DFT results

We ran LAK on r²SCAN geometries on a Zn atom (bonded to 5 O; to 4 O without the defect; 2.65 Å from the defect) at interstitial H (charge -1; as a hydroxyl; nearest metals Zn at 2.1 Å, Ga at 2.4 Å, In at 2.5 Å, Zn at 2.6 Å and Zn at 2.7 Å) in amorphous InGaZnO4 (remark: such values missed their lab check; a learned potential made the glass; metals trap two of the electrons, and in HSE06 such forms are almost never as stable as charge +1; includes a lasting rearrangement of the glass) and found that its quadrupole coupling C_Q of ⁶⁷Zn is -15.6 MHz.